First-principles data

Ba3 Hg1 Mg3 N3 Sr3 Zn2 in No. 47
functional: PBEsol
average bond length from Hg to its 8 closest atoms: 3.414 Å